First-principles data

orthorhombic intermetallic Sc2TiRu2 (Cmmm) by r²SCAN => Sc 3d electron count per atom (filled states) 1.8, Sc 3d-band center vs. EF (occupied states) -1.73 eV, Ti 3d electron count per atom (filled states) 2.7, Ti 3d-band center vs. EF (occupied states) -2.49 eV, Ru 4d electron count per atom (filled states) 7.4, Ru 4d-band center vs. EF (occupied states) -2.49 eV